When a Ga atom (bonded to 4 O; 3.94 Å from the defect) at interstitial H (charge +1; as a hydroxyl; nearest metals Ga at 2.4 Å, In at 2.4 Å, Zn at 2.5 Å, Ga at 2.6 Å and Ga at 2.9 Å) in amorphous oxide with a metal composition of In:Ga:Zn = 2:3:1 is calculated with DFT-r2SCAN (remark: not checked against measurements; a learned potential made the glass; without the cell's charged background, about 0.2 eV higher per unit of positive charge; with the core hole its sign may differ), the initial-state Ga 1s core-level binding energy shift relative to the Ga average in the defect-free film is -0.17 eV and the initial-state Ga 1s core-level shift (CLS) from the same atom's binding energy in the pristine structure is 0.15 eV.
We ran HSE06 on r2SCAN geometries on an O atom (bonded to 1 Ga and 3 Zn; 3.22 Å from the defect) at interstitial H (charge +1; as a hydroxyl; nearest metals Ga at 2.4 Å, Zn at 2.5 Å, Zn at 2.6 Å, Ga at 2.8 Å and Zn at 3.1 Å) in amorphous Ga-Zn oxide (Ga:Zn = 1:2) (remark: such values missed their lab check; a learned potential made the glass) and found that its electric quadrupole coupling constant C_Q of the O-17 nucleus is 2.34 MHz.